Simulation summary

| Formula | Space group | Case | Theory | Remark | Result | measured |
|---|---|---|---|---|---|---|
| rhombohedral SrBa3Si8 | R32 | - | PBEsol | - | length of lattice vector a 9.341 angstrom; unit cell dimension c 11.52 angstrom; D_calc 4.146 g/cc; mean nearest-neighbor separation 2.709 angstrom; min. Sr–1NN distance 3.288 angstrom; maximum distance from Sr to its first-shell neighbors 3.323 angstrom | - |
| orthorhombic Pb4Zn4CoY2 | Pmm2 | - | PBE | - | maximum distance from Pb to its first-shell neighbors 3.513 angstrom | - |
| Pb2CoMgO4 | P4/mmm | - | rVV10 | - | formation energy from the elements -1.17 eV/atom | - |
| 2H-CuGaO2 | - | - | PBE | - | lowest Γ-point phonon frequency excluding acoustic modes (imaginary reported as negative) 50.76 cm^-1; direction-averaged optical dielectric constant 5.799; zero-frequency electronic refractive index (directional average) 2.408 | - |
| SnSe2 | - | two-dimensional crystal | SCAN | doubtful: the differences between the cells may be largely numerical noise or rounding | lowest Γ-point phonon frequency excluding acoustic modes (imaginary reported as negative) 113.5 cm^-1 | - |
| Ge4N4SO | Cm | - | HSE06 | - | theoretical band gap Eg 3.73 eV | - |
| rhombohedral AlScO3 | R32 | - | MACE-MPA-0 (machine-learned potential) | - | Hill shear modulus 94.32 GPa; E_Hill 243.4 GPa; elastic tensor component C11 327.3 GPa; elastic tensor component C12 156.3 GPa; elastic tensor component C13 116.4 GPa; elastic tensor component C33 312.1 GPa | AlScO3 (perovskite, Pnma): shear modulus 140 GPa (isotropic aggregate value) |
| hexagonal GaN | - | (0001) biaxial strain, ε = +3% | HSE06@PBE | - | theoretical band gap Eg 2.48 eV | unstrained GaN (2H, P63mc): band gap 3.4 eV |